First-principles data

1. GaAlSb2 in P-4m2, tetragonal, Ta interstitial, ordered alloy: DD-RSH-CAM minimum Ta–Ga interatomic distance in charge state +2 2.77 angstrom, minimum Ta–Ga interatomic distance in charge state +1 2.66 angstrom, minimum Ta–Ga interatomic distance in charge state 0 2.62 angstrom